Calculated properties

| Formula | Case | Method | Remark | Result |
|---|---|---|---|---|
| a-InGaZnO4 cooled at a rate of 270 × 10¹² K/s | In atom (bonded to 6 O; 3.55 Å from the defect) at an O vacancy holding one H (charge -1; as H on metal; the missing O was bonded to 2 In, 1 Ga and 1 Zn; nearest metals Ga at 1.8 Å, Zn at 1.9 Å, In at 2.3 Å, In at 3.5 Å and In at 3.6 Å) | LAK on r2SCAN geometries | such values missed their lab check, which had only other elements; a learned potential made the glass; metals trap two of the electrons, and in HSE06 such forms are almost never as stable as charge +1; includes a lasting rearrangement of the glass | C_Q(¹¹⁵In) 113 MHz |
| amorphous InGaZnO_x (In/Ga/Zn molar ratio 10/1/1) | In atom (with a share of the trapped electrons; neighbours O at 2.14, 2.14, 2.15 and 2.16 Å; nearest metal In at 3.13 Å; 1.84 Å from the defect) at an O vacancy (charge 0; the missing O was bonded to 3 In; nearest metals In at 1.8 Å, In at 2.3 Å, In at 2.3 Å, In at 3.1 Å and In at 3.6 Å) | r2SCAN meta-GGA | such values missed their lab check, which had only other elements; a learned potential made the glass; it may ionize in a larger cell | C_Q(¹¹⁵In) 229 MHz; EFG asymmetry parameter η 0.63 |